First-principles data

compound, symmetry, system, theory, remark, result
RuSe2, Pa-3, Ru vacancy, HSE06 hybrid DFT, further charges may be stable, transition level above valence band (0/-1) 0.70 eV; transition level below conduction band (0/-1) 0.56 eV; transition level above valence band (-1/-2) 0.95 eV; transition level below conduction band (-1/-2) 0.31 eV
InAl3As4, P-43m, Al vacancy (V_{Al}), r2SCAN with HSE06 band edges, -, transition level above valence band (-2/-3) 1.28 eV; transition level below conduction band (-2/-3) 0.90 eV